Simulation summary

compound, symmetry, system, method, result, experimental value
triclinic KAuBr₆, No. 2, "neutral vacant potassium site (Va_K), 32-atom simulation cell, with respect to the elemental phases", GGA-PBEsol, formation energy 4.4 eV, -
orthorhombic YPd₃Au₄, No. 71, -, GGA-PBEsol, density of states within about 0.2 eV of the Fermi level 0.411 states/eV per atom; shear modulus (Hill average) 41.80 GPa; Young's modulus (Hill average) 115.3 GPa; Poisson's ratio (Hill average) 0.380; longitudinal speed of sound in a polycrystal 3.826 km/s; transverse speed of sound in a polycrystal 1.686 km/s, -
orthorhombic Ga (010), No. 63, slab thickness = 8.0 Å, GGA-PBEsol, surface energy 0.8 J/m2, Ga (Cmce): mean surface energy = 0.77 J/m² (293 K)
orthorhombic Nb₃As₂P (010), No. 44, slab thickness = 10.2 Å, MACE-MPA-0 (machine-learned potential), surface energy 2.3 J/m2, -